Ca2YS3 in Immm by r²SCAN → wavelength of the reflectance dip 590 nm, dip reflectivity R_dip 2 %
ThSiSe in I4/mmm, tetragonal by r²SCAN → wavelength of the reflectance dip 650 nm, dip reflectivity R_dip 31 %
AuBa2Ge in P21/m, monoclinic by r²SCAN → wavelength of the reflectance dip 390 nm, dip reflectivity R_dip 28 %
EuGdSe2 in R-3m by r²SCAN+rVV10 → wavelength of the reflectance dip 480 nm, dip reflectivity R_dip 10 %
Co4Fe in R-3m, rhombohedral by r²SCAN → wavelength of the reflectance dip 600 nm, dip reflectivity R_dip 49 %
WNb6Ta5 in Immm, orthorhombic by r²SCAN → wavelength of the reflectance dip 570 nm, dip reflectivity R_dip 48 %
AlCa2Ge in Amm2, orthorhombic by r²SCAN → wavelength of the reflectance dip 500 nm, dip reflectivity R_dip 36 %
Fe4MgCu3O12 in Im-3, cubic by r²SCAN+U → wavelength of the reflectance dip 550 nm, dip reflectivity R_dip 25 %
SnPdNb2 in Immm, orthorhombic by r²SCAN → wavelength of the reflectance dip 560 nm, dip reflectivity R_dip 53 %
SnCuTi in I4/mmm, tetragonal by r²SCAN → wavelength of the reflectance dip 460 nm, dip reflectivity R_dip 40 %
HfScSi4 in Amm2, orthorhombic by r²SCAN → wavelength of the reflectance dip 410 nm, dip reflectivity R_dip 49 %
CoEuOS in P63mc, hexagonal by r²SCAN → wavelength of the reflectance dip 560 nm, dip reflectivity R_dip 12 %
Ir2Sc7S2 in Imm2, orthorhombic by r²SCAN → wavelength of the reflectance dip 440 nm, dip reflectivity R_dip 34 %
Ba2Ge2Si in C2/m by r²SCAN → wavelength of the reflectance dip 550 nm, dip reflectivity R_dip 38 %
InAuPdHf in F-43m, cubic by r²SCAN → wavelength of the reflectance dip 400 nm, dip reflectivity R_dip 38 %
RuMgAs in P-62m, hexagonal by r²SCAN → wavelength of the reflectance dip 490 nm, dip reflectivity R_dip 40 %